Computed values

(10$\bar{1}$7)-oriented InBi$_3$Te$_6$ surface (space group R3m, no. 160) by r2SCAN+rVV10 (remark: may be polar) => specific surface energy 0.5 J/m²
(10$\bar{1}$7)-oriented ScCsO$_2$ surface (space group R$\bar{3}$m, no. 166) by r2SCAN+rVV10 => specific surface energy 0.4 J/m²
TiCu$_3$AgS$_4$ (space group P$\bar{4}$3m, no. 215) by DFT-HSE06 => atomic volume 19 Å^3/atom
ZrBaN$_2$ (space group P4/nmm, no. 129) by DFT-r2SCAN => atomic volume 18 Å^3/atom
V$_5$Ag$_8$K$_2$Rb$_5$O$_{20}$ (space group C2, no. 5) by r2SCAN+rVV10 => net spin moment 0.0 Bohr magnetons per atom
Ti6Ru6OsAl (space group C2/m) by DFT-r2SCAN => atomic volume 14 Å^3/atom
Mg$_2$CaCl$_6$ (space group P$\bar{3}$1m, no. 162) by DFT-HSE06 => computed smallest valence-to-conduction band separation at the same k-point 6.82 eV
Sc$_3$C$_2$ (space group Fddd, no. 70) by DFT-PBEsol => atomic volume 15 Å^3/atom
Gd$_2$Si$_2$O$_7$ (gadolinium pyrosilicate) (space group C2/m, no. 12) by r2SCANh => computed smallest valence-to-conduction band separation at the same k-point 6.10 eV, density 5.44 g/cm3, energy above the lowest-energy combination of other phases 9 meV atom⁻¹ [measured: Gd2Si2O7 (type E (orthorhombic), Pna21): density 5.38 g/cm³ (powder, 293 K, pycnometer)]
InZrB (space group R$\bar{3}$m, no. 166), without spin polarization by DFT-r2SCAN => formation energy -0.6 eV/atom
B$_{37}$N$_{35}$ (space group Cm, no. 8) by DFT-HSE06 => computed energy gap 2.4 eV
(0 0 1)-oriented PdBi$_8$O$_8$Br$_{12}$ surface (space group C2/m, no. 12) by r2SCAN+rVV10 (remark: may be polar) => specific surface energy 0.2 J/m²
Ta4SbSe (space group P4mm) by DFT-r2SCAN => net spin moment 0.0 Bohr magnetons per atom
FeRuGa6 (space group Cmmm), (201) surface, no spin by DFT-r2SCAN => specific surface energy 1.4 J/m²
(11$\bar{2}$6)-oriented RuW$_3$Hf$_2$ surface (space group R$\bar{3}$m, no. 166) by DFT-r2SCAN => specific surface energy 3.2 J/m²
BiNa$_2$SbSe$_4$ (space group P2/m, no. 10) by DFT-r2SCAN => atomic volume 26 Å^3/atom